Computed values

* BiCoF6 (space group P4_2/mcm, #132), transition: Néel: r2SCAN+U fit to orders mean-field T_N from exchange constants fitted to magnetic orderings 54 K, Weiss constant from a fit to ordered spin states -72 K, magnon band width W_mag (fit to spin configurations) 8 meV, magnon velocity vm by energy-mapping analysis 6.1 km s⁻¹
* Sr3Fe2SiO8 (space group Pmc2_1, #26), transition: Néel: r2SCAN+U fit to orders mean-field T_N from exchange constants fitted to magnetic orderings 1126 K, Weiss constant from a fit to ordered spin states -1339 K, magnon band width W_mag (fit to spin configurations) 116 meV, magnon velocity vm by energy-mapping analysis 39.8 km s⁻¹
* TiVO3 (space group R3c, #161), transition: Néel: r2SCAN+U fit to orders, mean field mean-field T_N from exchange constants fitted to magnetic orderings 242 K
* Sr3V2H2O5 (space group Immm, #71): r2SCAN fit to orders, mean field mean-field T_N from exchange constants fitted to magnetic orderings 607 K
* Fe2TiO5 (space group Cc, #9), transition: Néel: r2SCAN+U fit to orders mean-field T_N from exchange constants fitted to magnetic orderings 575 K, Weiss constant from a fit to ordered spin states -614 K, magnon band width W_mag (fit to spin configurations) 63 meV, magnon velocity vm by energy-mapping analysis 21.6 km s⁻¹
* K2NiF4-type La2NiO4, transition: Néel: r2SCAN fit to orders, mean field mean-field T_N from exchange constants fitted to magnetic orderings 738 K
* CsFeO2 (space group I-42d, #122), transition: Néel: r2SCAN+U fit to orders, mean field mean-field T_N from exchange constants fitted to magnetic orderings 1358 K
* MnO (space group P6_3/mmc, #194), transition: Néel: r2SCAN+U fit to orders, mean field mean-field T_N from exchange constants fitted to magnetic orderings 242 K
* CsFeTiO4 (space group P321, #150), transition: Néel: r2SCAN+U fit to orders, mean field mean-field T_N from exchange constants fitted to magnetic orderings 1189 K
* FeCl3 (space group R-3c), transition: Néel: r2SCAN+U+rVV10 fit to orders, mean field mean-field T_N from exchange constants fitted to magnetic orderings 477 K
* FeSbO4 (space group I41md), transition: Néel: r2SCAN+U fit to orders mean-field T_N from exchange constants fitted to magnetic orderings 337 K, Weiss constant from a fit to ordered spin states -495 K, magnon band width W_mag (fit to spin configurations) 37 meV, magnon velocity vm by energy-mapping analysis 10.7 km s⁻¹
* KCoO2 (space group I-42d), transition: Néel: r2SCAN+rVV10 fit to orders, mean field mean-field T_N from exchange constants fitted to magnetic orderings 1332 K
* K2NiOsO6 (space group Fm-3m, #225), transition: Néel: r2SCAN+rVV10 fit to orders, mean field mean-field T_N from exchange constants fitted to magnetic orderings 165 K
* LiPdF3 (space group R3c, #161), transition: Néel: r2SCAN fit to orders, mean field mean-field T_N from exchange constants fitted to magnetic orderings 308 K
* LiMnSbO4 (space group P4/nmm, #129), transition: Néel: r2SCAN+U fit to orders, mean field mean-field T_N from exchange constants fitted to magnetic orderings 346 K
* CsAgMnO3 (space group P2_1/m, #11), transition: Néel: r2SCAN+U fit to orders mean-field T_N from exchange constants fitted to magnetic orderings 274 K, Weiss constant from a fit to ordered spin states -244 K, magnon band width W_mag (fit to spin configurations) 50 meV, magnon velocity vm by energy-mapping analysis 18.9 km s⁻¹
* BaCaCo2O5 (space group P4/nbm, #125): r2SCAN+U+rVV10 fit to orders, mean field mean-field T_N from exchange constants fitted to magnetic orderings 961 K
* RbVCl3 (space group P63/mmc), transition: Néel: r2SCAN+U+rVV10 fit to orders mean-field T_N from exchange constants fitted to magnetic orderings 544 K, Weiss constant from a fit to ordered spin states -582 K
* SrVHO2 (space group P4/mmm), transition: Néel: r2SCAN fit to orders, mean field mean-field T_N from exchange constants fitted to magnetic orderings 646 K
* MnCl2 (space group Pbcn, #60): r2SCAN+U+rVV10 fit to orders, mean field mean-field T_N from exchange constants fitted to magnetic orderings 145 K
* Li2Mn3O7 (space group C2/m, #12), transition: Néel: r2SCAN+U fit to orders, mean field mean-field T_N from exchange constants fitted to magnetic orderings 215 K
* BaMn2P2 (space group I4/mmm), transition: Néel: r2SCAN fit to orders, mean field mean-field T_N from exchange constants fitted to magnetic orderings 1557 K
* CsCoO2 (space group Pna2_1, #33), transition: Néel: r2SCAN+U fit to orders mean-field T_N from exchange constants fitted to magnetic orderings 1111 K, Weiss constant from a fit to ordered spin states -1196 K, magnon band width W_mag (fit to spin configurations) 142 meV, magnon velocity vm by energy-mapping analysis 45.4 km s⁻¹
* CsNiI3 (space group Pm-3m), transition: Néel: r2SCAN+U fit to orders, mean field mean-field T_N from exchange constants fitted to magnetic orderings 524 K